Calculated properties

Formula  Space group  System  Functional  Remark  Result
palladium tin selenide Pd₃SnSe₅  #146  -  DFT (PBEsol)  -  elastic constant C33 96.08 GPa; elastic constant C44 32.05 GPa; Poisson's ratio (Hill average) 0.351; longitudinal speed of sound in a polycrystal 3.716 km/s; transverse speed of sound in a polycrystal 1.781 km/s; elastic Debye temperature 220.9 K
Cl2 F2 Mo1  #13  at 4.5 gigapascals  vdW-DF2  -  largest spin moment on one atom 1.592 μB
B1 Ga2 In2 N5  #119  -  hybrid DFT (HSE06)  -  formation energy -0.09 eV per atom
yttrium gold sulfide YAuS₂  #12  -  DFT (PBEsol)  -  calculated band gap 1.63 eV
Pd₃Zn intermetallic  #139  -  HSE12s  -  density of states within about 0.2 eV of the Fermi level 0.350 states/eV per atom; mean Fermi velocity 4.250 10⁵ m/s
scandium cadmium aluminum oxide ScCd₃AlO₆  #160  -  DFT (PBEsol)  doubtful  mean electronic relative permittivity 5.208; long-wavelength refractive index (mean over directions) 2.282
tantalum selenide TaSe₄  #124  -  PET-OMAD-S (machine-learned potential)  -  shear modulus (Hill average) 33.41 GPa; Young's modulus (Hill average) 79.73 GPa; elastic constant C11 109.4 GPa; elastic constant C12 14.28 GPa; elastic constant C13 7.81 GPa; elastic constant C33 111.5 GPa
C1 N3 Ti4  #47  with the lattice vectors of Zr₄CN₃  PBEsol+DMFT  -  largest lasting moment of a d shell in the paramagnet 0.181 μB; largest instantaneous moment of a d shell 1.456 μB; mass enhancement of the quasiparticles 1.254
As5 B1 Ga4  #119  -1% axial strain in the [100] direction  GFN1-xTB (tight binding)  without LO-TO splitting  highest zone-center phonon 514 cm⁻¹
In4AlP3Sb2  Imm2  -  PET-OMat-S (machine-learned potential)  -  bulk modulus 51 GPa
As4 Ga5 Sb1  #119  with the lattice vectors of Al₅As₄Sb  hybrid DFT (HSE06)  -  calculated smallest direct gap 0.914 eV
H1 K1 S1  #11  -2.4% equibiaxial strain in (001)  DFT (PBEsol)  without LO-TO splitting  highest zone-center phonon 2548 cm⁻¹
tin zinc telluride Sn₄ZnTe₅  #79  -  PET-OMat-S (machine-learned potential)  -  volume 31.6 Å³ per atom
Br2 Cl1 I3 Rb2 Zr1  #8  -  DFT (PBEsol)  -  shear modulus (Hill average) 4.76 GPa; Young's modulus (Hill average) 12.27 GPa; highest zone-centre vibration of the computed cell 297.5 cm⁻¹; Poisson's ratio (Hill average) 0.291; longitudinal speed of sound in a polycrystal 1.967 km/s; transverse speed of sound in a polycrystal 1.069 km/s
C  #227  shear strain of +1.12% between the [001] and [110] directions  GFN1-xTB (tight binding)  -  energy relative to the unstrained cell 1.293 meV/atom; shear stress 6.642 GPa
Se2 Si1  #122  -  DFT (PBEsol)  -  lowest optical phonon at the zone centre (negative if imaginary) 65.04 cm⁻¹; mean lattice thermal conductivity at 300 K 4.646 W/(m K); lattice thermal conductivity across the c axis at 300 K 4.338 W/(m K); lattice thermal conductivity along the c axis at 300 K 5.262 W/(m K); mean lattice thermal conductivity at 300 K with a single isotope of each element 4.835 W/(m K)
Rb4 S1 Se1  #123  -0.5% equibiaxial strain in (001)  DFT (r2SCAN)  -  volume 41.0 Å³ per atom
Sc2 Si1 Te1  #166  -1% equibiaxial strain in (10-10)  PET-OMat-S (machine-learned potential)  without LO-TO splitting  highest zone-center phonon 309 cm⁻¹
lithium aluminum fluoride LiAlF₄  #65  -  DFT (PBEsol)  -  lowest optical phonon at the zone centre (negative if imaginary) 83.14 cm⁻¹
sodium molybdenum aluminum fluoride NaMoAl₂F₆  #225  -  r2SCAN+rVV10  doubtful  hole mass (harmonic mean over directions) 7.064 m_e
lanthanum yttrium zirconium oxide LaY₂ZrO  #123  -  DFT (r2SCAN)  -  calculated band gap 0.00 eV
Cd4HgSSe4  R3m  +0.8% biaxial strain in the (0001) plane  DFT (r2SCAN)  -  volume 28.5 Å³ per atom
Cu2 Ge1 Mg1 Se1 Te3  #8  -  PET-MAD-S 1.6+D3(BJ) (machine-learned potential)  -  formation energy -0.38 eV per atom
S2 Se3 Sn3 Te1  #156  with the lattice vectors of Pt₃TeS₂Se₃  r2SCAN+D3(BJ)  -  density of states within about 0.2 eV of the Fermi level 0.137 states/eV per atom